Computed values

PBEsol predicts that the iridium cobalt platinum silicide Ir2CoPtSi2 in P3m1 has a magnetization M of 0.10 μB/atom.